Calculated properties

Crystal & lab value & Theory & K$_0$ [GPa] \\
\hline
wurtzite cadmium(II) telluride & CdTe (4-coordinated): bulk modulus = 42 GPa & Stillinger-Weber (force field) & 43 \\